Calculated properties

r²SCAN+rVV10 run on NaSn3Te4 in Cmmm finished: total magnetic moment per atom = 0.00 μB/atom
r²SCAN+rVV10, harmonic run on Ca3CdTe4 in P-43m finished: minimum optical phonon frequency at q = 0 (r2SCAN, imaginary given as negative) = 35 cm^-1, highest optical phonon frequency at the Gamma point calculated with r2SCAN without LO/TO splitting = 201 cm^-1, softest cell-doubling zone-boundary phonon in r2SCAN (imaginary frequencies given as negative) = 20 cm^-1, max. imag. phonon freq. (r2SCAN, listed as negative, 0 if none) = 0 cm^-1, max. phonon freq. (r2SCAN) = 224 cm^-1, mean vibrational frequency from the r²SCAN functional = 116 cm^-1
r2SCAN run on CaNb2O(P4O13)(P2O7) in C2/m finished: density ρ = 2.97 g cm⁻³, energy relative to the most stable decomposition products = 52 meV per atom, E_coh per atom = 5.70 eV/atom
strained cells' levels (r²SCAN, without spin-orbit coupling) run on Mg4TeSe3 in Pmn21, temperature: 900, bands: hse06, carriers: electrons, doping: 19 finished: electron deformation potential = 3.2 eV